Simulation summary

r2SCAN+SOC gives ordered Hf$_{0.5}$Zr$_{0.5}$CuGa [P$\bar{3}$m1, no. 164] ((1+1) SL) a ΔE$_f$ of -0.46 eV atom⁻¹.
MS2 predicts that IrAl$_2$ [Fm$\bar{3}$m, no. 225] (remark: doubtful: it includes the strain energy of another functional's geometry) has a ΔE$_f$ of -0.61 eV atom⁻¹.
r²SCAN gives CsGdSeS [P2/m, no. 10] ((1+1) SL) (remark: doubtful: it includes the strain energy of another functional's geometry) a ΔE$_f$ of -2.03 eV atom⁻¹.
PET-OMat-S (machine-learned potential) predicts that ordered IrRh$_2$Al$_{1.5}$Ga$_{1.5}$ [Pmmm, no. 47] ((1+1) SL) has a ΔE$_f$ of -0.80 eV atom⁻¹.
RPA@r2SCAN predicts that cadmium metasilicate (CdSiO$_3$) [Pm$\bar{3}$m, no. 221] has a ΔE$_f$ of -2.07 eV atom⁻¹. In the lab, CdSiO3 (phase not stated) shows a formation enthalpy of -1189 kJ/mol (298 K).
WC predicts that Hf$_3$Ti$_3$Te$_4$Se$_2$ [R32, no. 155] ((1+1) SL) (remark: doubtful: it includes the strain energy of another functional's geometry) has a ΔE$_f$ of -0.86 eV atom⁻¹.
HSE06 predicts that ordered Mg$_{0.25}$Cd$_{0.25}$Zn$_{0.25}$Hg$_{0.25}$Se [Pm, no. 6] ((2+2) SL) has a ΔE$_f$ of -0.82 eV atom⁻¹.
PBEsol predicts that FrKAgAuTe$_2$ [P$\bar{3}$m1, no. 164] ((2+2) SL) has a ΔE$_f$ of -0.60 eV atom⁻¹.
SevenNet-0 (machine-learned potential) gives BaNiPdGa [P21/m] (2 + 2 superlattice) a ΔE$_f$ of -0.50 eV atom⁻¹.
MS1 predicts that Co$_2$ZnSi [P4/mmm, no. 123] (remark: doubtful: it includes the strain energy of another functional's geometry) has a ΔE$_f$ of -0.31 eV atom⁻¹.
vdW-DF-cx predicts that η-AuSn4 [Ccce] (remark: doubtful: it includes the strain energy of another functional's geometry) has a ΔE$_f$ of -0.09 eV atom⁻¹. Experimentally, AuSn4 (η, Aea2) has a formation enthalpy of -38.7 kJ/mol (273 K).
PBEsol gives Ta$_2$NbMo$_3$ [R$\bar{3}$m, no. 166] a ΔE$_f$ of 0.04 eV atom⁻¹.
OFR2 gives CuAl$_4$ [C2/m, no. 12] (remark: doubtful: it includes the strain energy of another functional's geometry) a ΔE$_f$ of -0.04 eV atom⁻¹.
PBEsol gives Ca$_6$Mg$_2$CN [P4/mmm, no. 123] ((1+1) SL) a ΔE$_f$ of -0.16 eV atom⁻¹.
r²SCAN predicts that ordered NiZn$_{0.5}$Hg$_{0.5}$Ga [Pmmm, no. 47] ((1+1) SL) has a ΔE$_f$ of -0.15 eV atom⁻¹.
LDA gives TaTiIr$_2$Rh$_2$Zn$_2$ [P$\bar{4}$m2, no. 115] ((1+1) SL) (remark: doubtful: it includes the strain energy of another functional's geometry) a ΔE$_f$ of -0.66 eV atom⁻¹.
LDA gives a sheet of Ni$_2$SnTe$_2$ (remark: doubtful: it includes the strain energy of another functional's geometry) a ΔE$_f$ of -0.25 eV atom⁻¹.
r2SCAN+SOC predicts that Hf2TaNbSi2 [Pma2] (1 + 1 superlattice) (remark: doubtful: it includes the strain energy of another functional's geometry) has a ΔE$_f$ of -0.71 eV atom⁻¹.
PBEsol predicts that SrCu$_3$Si [P4/nmm, no. 129] has a ΔE$_f$ of -0.20 eV atom⁻¹.
r²SCAN gives FeCo$_4$ZnGa$_2$ [P4/mmm, no. 123] (remark: doubtful) a ΔE$_f$ of -0.14 eV atom⁻¹.
HSE06 predicts that AlB2-type yttrium diboride [P6/mmm, no. 191] has a ΔE$_f$ of -0.63 eV atom⁻¹.
HSE06 gives AlB2 [P6/mmm] a ΔE$_f$ of -0.05 eV atom⁻¹. In the lab, it shows a formation enthalpy of -67 kJ/mol, or -0.231 eV/atom (hexagonal).
r²SCAN predicts that Sr2Ag2Pd2ZnGe3 [P-4m2] (1 + 1 superlattice) has a ΔE$_f$ of -0.52 eV atom⁻¹.
LDA predicts that CaMg$_2$Se$_3$ [P$\bar{3}$m1, no. 164] (remark: doubtful: it includes the strain energy of another functional's geometry) has a ΔE$_f$ of -1.62 eV atom⁻¹.
PBEsol predicts that ordered In$_{0.25}$Ga$_{0.25}$Al$_{0.5}$Sb [P222, no. 16] has a ΔE$_f$ of 0.02 eV atom⁻¹.
LDA predicts that Sc$_3$BiSbTe [P2/c, no. 13] ((2+2) SL) (remark: doubtful: it includes the strain energy of another functional's geometry) has a ΔE$_f$ of -1.05 eV atom⁻¹.
SevenNet-0 (machine-learned potential) predicts that BaMg$_2$AuZn [I4mm, no. 107] (remark: doubtful: it relaxed to a cell whose proportions differ from the given one's by over 8%) has a ΔE$_f$ of -0.41 eV atom⁻¹.
PET-MAD-S 1.6 (machine-learned potential) predicts that ordered Sr$_2$Ag$_2$As$_{0.5}$P$_{0.5}$Bi [P3m1, no. 156] ((2+2) SL) has a ΔE$_f$ of -0.77 eV atom⁻¹.
PET-OMAD-S+D3(BJ) (machine-learned potential) predicts that InBiTe2 [R-3m] has a ΔE$_f$ of -0.22 eV atom⁻¹.
PET-OMAD-S+D3(BJ) (machine-learned potential) predicts that Mg2SnSiN4 [Pm] (2 + 2 superlattice) has a ΔE$_f$ of -0.82 eV atom⁻¹.
SevenNet-l3i5 (machine-learned potential) gives Zr$_3$N [R$\bar{3}$c, no. 167] a ΔE$_f$ of -0.98 eV atom⁻¹.
HSE06 gives ordered Ag$_2$SiTe$_{0.5}$S$_{0.5}$Se$_2$ [Cm, no. 8] ((1+1) SL) a ΔE$_f$ of -0.34 eV atom⁻¹.